Simulation summary

At the r2SCAN+rVV10 level, a freestanding sheet of CrMn<sub>3</sub>Te<sub>8</sub> in R-3m (layer number N = 1) shows a work function Φ of 5.0 eV.
According to HISS, a (001) thin film of Ti<sub>2</sub>NbGe<sub>6</sub> (film thickness ca. 14 Å, {0001} surface in the underlying hexagonal setting, Hf substitution at the outermost Ti positions) has a calculated energy gap of 0.0 eV.
At the DFT (PBEsol) level, an Au atom occupying a Zr lattice site in barium zirconium oxide in I4/mcm (sublattice concentration 1/8) (remark: doubtful) shows a total spin moment m<sub>s</sub> of the cell of 0.111 Bohr magnetons and a largest atomic spin magnetic moment of 0.049 Bohr magnetons.
At the HSE06 hybrid DFT level, La4GaSb in C2/c shows a calculated energy gap of 0.0 eV.
At the rMS-RPBEl level, the Zn<sub>2</sub>Cr<sub>3</sub>O<sub>8</sub> (100) surface in C2/m (film thickness 14.2 Å) shows a calculated energy gap of 0.0 eV.
At the MS-PBEl level, the TaNbCrRu (110) surface in P4mm (film thickness 6.6 Å) (remark: doubtful: it includes the strain energy of another functional's geometry) shows a surface energy σ of 2.9 J/m2.
At the r2SCAN meta-GGA level, the neutral C vacancy (next to 6 Ti) in Ti<sub>3</sub>MoC<sub>4</sub> in R-3m (32-atom simulation cell) shows a DOS within ~0.4 eV of E<sub>F</sub> of 0.310 states/eV per atom.
According to DFT (PBEsol), KNa<sub>3</sub>Ag<sub>2</sub>SbBi in Pm has a directionally averaged hole effective mass (harmonic mean) of 0.581 m_0, a Voigt–Reuss–Hill shear modulus of 11.94 GPa, a Hill-averaged Young's modulus of 30.62 GPa, a frequency of the highest optical mode at Γ in the computed cell of 193.7 1/cm, a mixing energy relative to Na<sub>4</sub>Ag<sub>2</sub>SbBi and K<sub>4</sub>Ag<sub>2</sub>SbBi in the Amm2 structure of 17.20 meV/atom and a ν<sub>VRH</sub> of 0.283.
According to DFT (PBEsol), CoNi<sub>4</sub>Cu<sub>3</sub> in P1 has a net magnetization of 0.4 Bohr magnetons per atom.
According to DFT (PBEsol), Sc<sub>3</sub>Sn<sub>2</sub>Si<sub>3</sub> in P-62m has a mean atomic volume of 19 Å3/atom.
According to DFT (PBEsol), the Ba<sub>4</sub>InO (001) surface in I4<sub>1</sub>/a (film thickness 9.0 Å) has a work function Φ of 2.1 eV.
According to MACE-MPA-0 (machine-learned potential), Ir<sub>8</sub>Pt in C2/m has a mean atomic volume of 14 Å3/atom.
According to MACE-MPA-0 (machine-learned potential), Sc<sub>8</sub>FeCu<sub>2</sub> in C2/m has a Voigt–Reuss–Hill shear modulus of 31.72 GPa, a Hill-averaged Young's modulus of 82.93 GPa, a ν<sub>VRH</sub> of 0.307, a v<sub>L</sub> (polycrystal) of 5.293 km s⁻¹, a transverse wave speed c<sub>T</sub> in a polycrystalline solid of 2.793 km s⁻¹ and a θ<sub>D</sub>^el of 341.7 K.
According to PET-OMat-S (machine-learned potential), the Tl<sub>2</sub>HgSiTe<sub>4</sub> (001) surface in I-42m (film thickness 10.5 Å) has a surface energy σ of 0.4 J/m2.
At the PBEsol+D3 level, the ordered CdS<sub>0.2</sub>Se<sub>0.6</sub>Te<sub>0.2</sub> (11-20) surface in R3m (film thickness 8.6 Å) (remark: doubtful: it includes the strain energy of another functional's geometry) shows a surface energy σ of 0.5 J/m2.
At the DFT (PBEsol) level, Ca<sub>6</sub>VO<sub>8</sub> in Fm-3m (remark: doubtful: the average over energy may be far from the value at the Fermi level itself, and can even change the other way) shows a DOS within ~0.4 eV of E<sub>F</sub> of 0.270 states/eV per atom.
According to r2SCAN+rVV10, the neutral Cl vacancy (site 2 of 3) in TlMo<sub>2</sub>O<sub>2</sub>Cl<sub>7</sub> in Pmmn (24-atom simulation cell) has a total spin moment m<sub>s</sub> of the cell of 3 Bohr magnetons and a largest atomic spin magnetic moment of 0.825 Bohr magnetons.
According to DFT (PBEsol), the CoNi<sub>2</sub>Al<sub>2</sub> (001) surface in I4/mmm (film thickness 7.2 Å) has a work function Φ of 4.9 eV.
At the HSE06 hybrid DFT level, RbAlSe<sub>2</sub> in Ama2 shows a mean atomic volume of 37 Å3/atom.
According to HLE16, CsNa2SbSe4 in I-42m (remark: doubtful) has a calculated largest spacing between adjacent energy levels near the Fermi level of 2.111 eV.
At the DFT (PBEsol) level, a Pt atom occupying a Fe lattice site in FeNi<sub>6</sub>Ge in P4/mmm (sublattice concentration 1/4) shows an energy of substitution of 0.4 eV.
At the r2SCAN meta-GGA level, the Mg<sub>4</sub>YPt<sub>2</sub> (001) surface in P4<sub>2</sub>/mnm (film thickness 6.7 Å) shows a surface energy σ of 1.2 J/m2.
According to r2SCAN+SOC, the SrScSn (100) surface in P4/nmm (film thickness 4.8 Å) has a DOS within ~0.2 eV of E<sub>F</sub> of 1.666 states/eV per atom.
According to r2SCAN meta-GGA, the Sc<sub>3</sub>BiTe<sub>2</sub> (100) surface in I4/mmm (film thickness 8.3 Å) has a surface energy σ of 0.8 J/m2.
According to HSE06@PBE, the (110) surface of antifluorite Li2S in Fm-3m (16.1 Å film) has a calculated energy gap of 4.5 eV.
According to MS0, the Y<sub>2</sub>Ag<sub>2</sub>Sn (100) surface in P4/mbm (film thickness 15.2 Å) (remark: doubtful: it includes the strain energy of another functional's geometry) has a surface energy σ of 1.2 J/m2.
According to DFT (PBEsol), the Ru<sub>2</sub>ZnO<sub>6</sub> (100) surface in P4<sub>2</sub>/mnm (film thickness 9.1 Å) has a work function Φ of 6.3 eV.
According to PET-OMAD-S (machine-learned potential), NaSr<sub>2</sub>Pb<sub>2</sub>B<sub>3</sub>N<sub>6</sub> in Fmmm (remark: doubtful: the cell and its end members may not have kept one structure) has a mixing energy relative to NaSr<sub>4</sub>B<sub>3</sub>N<sub>6</sub> and NaPb<sub>4</sub>B<sub>3</sub>N<sub>6</sub> in the Im-3m structure of -14.02 meV/atom.
According to BEEF-vdW, a neutral Y vacancy (12-fold site) in Y4RuIr in C2/c (24-atom cell, from the pure elements) (remark: doubtful: it includes the strain energy of another functional's geometry) has an energy of formation of 2.3 eV.
At the r2SCAN meta-GGA level, the Pt<sub>2</sub>Pd (110) surface in I4/mmm (film thickness 7.8 Å) shows an avg. NN distance r<sub>NN</sub> of 2.727 Å, a film thickness t from the outermost nuclear positions of 5.973 Å and a smallest interatomic separation of 2.708 Å.
At the HSE06 hybrid DFT level, SrLa<sub>2</sub> in P-3m1 (remark: doubtful: it includes the strain energy of another functional's geometry) shows an E<sub>form</sub> of 0.1 eV per atom.
According to SOGGA, the Ru<sub>5</sub>Rh (11-20) surface in P-6m2 (film thickness 4.0 Å) has a calculated energy gap of 0.0 eV.